| formula | system | functional | remark | peak total electron-impact ionisation cross-section [Å²] | electron kinetic energy at the ionisation cross-section peak (E_peak) [eV] |
|---|---|---|---|---|---|
| gaseous Pd(allyl)2 | name: bis(allyl)palladium | binary-encounter-Bethe (BEB) theory on Hartree-Fock orbitals with an ωB97M-V threshold | not checked against measurements; Hartree-Fock's electronic state may differ from DFT's | 20.0 | 76 |
| gaseous Ti(SiCl3)Cl3 | name: trichloro(trichlorosilyl)titanium | binary-encounter-Bethe (BEB) theory on Hartree-Fock orbitals with an ωB97M-V threshold | not checked against measurements; Hartree-Fock's electronic state may differ from DFT's | 22.7 | 73 |
| gaseous Nb(NH2) | name: amidoniobium | binary-encounter-Bethe (BEB) theory on Hartree-Fock orbitals with an ωB97M-V threshold | not checked against measurements; Hartree-Fock's electronic state may differ from DFT's | 9.13 | 60 |